Task: estimate the GW (G0W0 from HSE06) result for Rb<sub>4</sub>Sr<sub>4</sub>AsPBi<sub>2</sub> (I4mm).
Answer: theoretical bandgap 1.4 eV

Q: What does r2SCAN give for SrLuAgS<sub>3</sub> (Cmcm)?
A: The mean clamped-ion dielectric constant is 5.867 and the directionally averaged long-wavelength refractive index is 2.422.